DFT-PBEsol predicts that Re$_8$Sc$_3$U in P3m1 (remark: doubtful: the cell and its end members may not have kept one structure) has an energy of mixing from URe2 and ScRe2 in the P63/mmc structure of 42.73 meV/atom.